| Formula | Space group | System | Functional | Remark | Result |
|---|---|---|---|---|---|
| Ti at the Σ11 (113) symmetric tilt boundary about [1-10] in fcc Cu | - | occupying Cu lattice sites, 1.18 solutes per nm² | LAK + Landauer transport | the same calculation in r2SCAN missed its lab check on pure metals' clean boundaries; may not be converged | specific resistance added to the clean boundary's 0.201 fΩ m²; specific resistance 0.268 fΩ m²; mean electron reflection probability 23.3 %; Landauer conductance per area 0.8685 ×10¹⁵ S/m² |
| α-Ga2O3 | R-3c | B on Ga's site, in the growth that favours it most, with chemical potentials relative to the elements of -1.53 eV for B and -0.17 eV for Ga | r²SCAN with HSE06 band edges | not checked against measurements | formation energy with Fermi level at valence band top (charge +3) -0.98 eV; formation energy with Fermi level at valence band top (charge 0) 1.75 eV; formation energy with Fermi level in mid gap 1.75 eV |
| aqueous half-reaction [Cu(SO4)(H2O)5] + e⁻ ⇌ [Cu(SO4)(H2O)2]⁻ + 3 H2O | - | ligand, in any protonation state: sulfate | ωB97M-V/SMD//B3LYP-D4 with 12 explicit outer waters | the method's mean absolute error on like measurements is 0.19 V | standard reduction potential vs SHE 0.09 V |
| gadolinium-doped GaN, rocksalt phase, doping level 8.33% of cation sites | - | no applied stress, one SQS realization with cell contents Ga<sub>44</sub>Gd<sub>4</sub>N<sub>48</sub> | r²SCAN+rVV10 | this method missed its lab check | energy relative to the wurtzite phase 765.9 meV per formula unit |
| solid Ga2(NEt2)2(tBu)2Cl2 | - | molecular crystal, space group P-1, 1 formula unit per primitive cell | PBE0-D4//rev-vdW-DF2 | the same calculation in rev-vdW-DF2 missed its lab check on differences between like compounds; melting and decomposition are ignored; this method overstates metal-organics' vapor pressures, on average over tenfold; a very soft mode may overstate the entropy and pressure | log10 of the vapor pressure in Pa (25 °C) -2.8; log10 of the vapor pressure in Pa (150 °C) 3.1; log10 of the vapor pressure in Pa (200 °C) 4.6; log10 of the vapor pressure in Pa (250 °C) 5.8; sublimation temperature at a vapor pressure of 1 Torr 395 K |
| gaseous FSO3H | - | name: fluorosulfonic acid | CCSD(T)//ωB97X-D3(BJ) | not checked against measurements | adiabatic electron affinity (the anion is in loosely held pieces) 2.18 eV; anion vertical detachment energy (the anion is in loosely held pieces) 4.25 eV |
| S substituting for Ni at the metastable form of the coincidence interface of Si-terminated NiSi2(111) with O-terminated α-quartz SiO2(0001) | - | solute on the most open Ni site, one per 0.88 nm², 7:4 cell match, 19.1° rotation, SiO<sub>2</sub> strain 2.4% and 2.4% | r2SCAN meta-GGA | not checked against measurements; an idealized interface, with no sites tried inside the SiO2; the partner has distorted; the clean interface may be only metastable | segregation energy from a substitutional site in bulk NiSi2 (negative if bound) -4.01 eV |
| gas-phase reaction Si(NMe2)3(OiPr) → Si(NMe2)2(OiPr) + NMe2 | - | - | a collision-limit estimate on PBE0-D3(BJ) | not checked against measurements | log10 of an upper bound on the high-pressure rate constant in s⁻¹ (200 °C) -22.9; log10 of an upper bound on the high-pressure rate constant in s⁻¹ (300 °C) -15.3; log10 of an upper bound on the high-pressure rate constant in s⁻¹ (400 °C) -10.0 |